compound  space group  case  functional  result
tetragonal Fe2B  I4/mcm  (101) surface, slab: large  r²SCAN  carbon adsorption energy calculated with the r²SCAN functional 1.32 eV; oxygen adsorption energy calculated with the r²SCAN functional 0.17 eV; r²SCAN adsorption energy difference ΔE_C* − ΔE_O* 1.14 eV
Pd4Cd3Al  P4/mmm  (112) surface, slab: large  r²SCAN  carbon adsorption energy calculated with the r²SCAN functional 3.92 eV; ΔE_ads(CH₃) at the r²SCAN level 0.83 eV; E_ads(C) − E_ads(CH₃) (r²SCAN) 3.09 eV
NiCo₃  P6₃/mmc  (0001) slab, slab: large  r²SCAN  carbon adsorption energy calculated with the r²SCAN functional 2.40 eV; oxygen adsorption energy calculated with the r²SCAN functional -0.30 eV; r²SCAN adsorption energy difference ΔE_C* − ΔE_O* 2.70 eV
FeGe2  I4/mcm  (110) surface, slab: large  r²SCAN  carbon adsorption energy calculated with the r²SCAN functional 2.88 eV; oxygen adsorption energy calculated with the r²SCAN functional -0.03 eV; r²SCAN adsorption energy difference ΔE_C* − ΔE_O* 2.91 eV